First-principles data

ordered CdS$_{0.4}$Se$_{0.4}$Te$_{0.2}$ (Imm2, #44) / Stillinger-Weber (force field) / lowest ω$_{opt}$(Γ) (< 0 if imaginary) 52.58 cm⁻¹
InNbO$_4$ (indium niobium oxide) (F-43m, #216) / r2SCAN+D3(BJ) / lowest ω$_{opt}$(Γ) (< 0 if imaginary) -26.73 cm⁻¹ / average high-frequency dielectric constant 2.296 / long-wavelength index of refraction (isotropic average) 1.515 / optical birefringence (extraordinary minus ordinary) 0.000
SnGe4C (Imm2), at 3 GPa / SevenNet-l3i5 (machine-learned potential) / lowest ω$_{opt}$(Γ) (< 0 if imaginary) 48.28 cm⁻¹
Mg4IrCu (I422), at 10 GPa / HSE06 / lowest ω$_{opt}$(Γ) (< 0 if imaginary) 129.8 cm⁻¹
ordered SrZr$_{0.5}$Ti$_{0.5}$O$_3$ (C2/m, #12), +0.8% biaxial strain in the (001) plane / PBEsol / lowest ω$_{opt}$(Γ) (< 0 if imaginary) 49.61 cm⁻¹ / average high-frequency dielectric constant 5.368 / long-wavelength index of refraction (isotropic average) 2.317
H$_2$HgNCl (Pmma, #51) / HSE06+D3 / lowest ω$_{opt}$(Γ) (< 0 if imaginary) 39.04 cm⁻¹
ScLaPt2Al2 (P-3m1) / MACE-MPA-0 (machine-learned potential) / lowest ω$_{opt}$(Γ) (< 0 if imaginary) 63.48 cm⁻¹
MgZrRu4 (F-43m), +2% biaxial strain in the (001) plane / r²SCAN / lowest ω$_{opt}$(Γ) (< 0 if imaginary) 50.70 cm⁻¹
ordered Mg$_{0.5}$Cd$_{0.5}$Te (P-4m2, #115), at 1.5 GPa / r²SCAN / lowest ω$_{opt}$(Γ) (< 0 if imaginary) 40.84 cm⁻¹ / phonon thermal conductivity along the c-axis at 300 K 4.958 W/(m K)
Sc$_2$Fe$_2$Al intermetallic (Immm, #71) / PBEsol / lowest ω$_{opt}$(Γ) (< 0 if imaginary) 167.6 cm⁻¹
GaAlB2Sb4 (Pmm2), +1% biaxial strain in the (001) plane / PBEsol / lowest ω$_{opt}$(Γ) (< 0 if imaginary) 63.26 cm⁻¹
AsSeCl (P3m1, #156), at 4 GPa / rVV10 / lowest ω$_{opt}$(Γ) (< 0 if imaginary) 119.2 cm⁻¹
W$_2$CrFe intermetallic (Fm-3m, #225), on the lattice of Ta2CrFe / HSE06 / lowest ω$_{opt}$(Γ) (< 0 if imaginary) 148.9 cm⁻¹
CsPdI3 (C2/m) / PBEsol / lowest ω$_{opt}$(Γ) (< 0 if imaginary) 20.84 cm⁻¹
In$_4$Sb$_3$Bi (P-43m, #215), +1.5% biaxial strain in the (001) plane / BEEF-vdW / lowest ω$_{opt}$(Γ) (< 0 if imaginary) 28.66 cm⁻¹
ZnGa$_2$STe$_2$Se (P1, #1), -0.8% biaxial strain in the (100) plane / PBEsol / lowest ω$_{opt}$(Γ) (< 0 if imaginary) 63.65 cm⁻¹
ordered Mg$_{0.25}$Zn$_{0.75}$SnAs$_2$ (P1, #1) / PBEsol / lowest ω$_{opt}$(Γ) (< 0 if imaginary) 42.46 cm⁻¹
epsilon1-Cu$_3$Ge, -1% uniaxial strain along [001] / MACE-MPA-0 (machine-learned potential) / lowest ω$_{opt}$(Γ) (< 0 if imaginary) 83.93 cm⁻¹
MgYScHfO6 (R3), -3.6% biaxial strain in the (0001) plane / PBEsol / lowest ω$_{opt}$(Γ) (< 0 if imaginary) 147.0 cm⁻¹ / average high-frequency dielectric constant 4.343 / long-wavelength index of refraction (isotropic average) 2.084 / optical birefringence (extraordinary minus ordinary) -0.012
Hf$_4$AlSiC$_2$ (P-6m2, #187) / MACE-MPA-0 (machine-learned potential) / lowest ω$_{opt}$(Γ) (< 0 if imaginary) 57.89 cm⁻¹
LuSbS (I4/mmm), on the lattice of LuSbSe / MACE-MPA-0 (machine-learned potential) / lowest ω$_{opt}$(Γ) (< 0 if imaginary) -32.68 cm⁻¹
ordered In$_{0.25}$Ga$_{0.5}$Al$_{0.25}$P (C2/m, #12) / MACE-MPA-0 (machine-learned potential) / lowest ω$_{opt}$(Γ) (< 0 if imaginary) 58.71 cm⁻¹
Na2NiZnO4 (P2/m), -2.4% uniaxial strain along [100] / HSE06 / lowest ω$_{opt}$(Γ) (< 0 if imaginary) 147.8 cm⁻¹
Ni$_2$PbO$_4$ (nickel lead oxide) (Fd-3m, #227) / SevenNet-l3i5 (machine-learned potential) / lowest ω$_{opt}$(Γ) (< 0 if imaginary) 83.34 cm⁻¹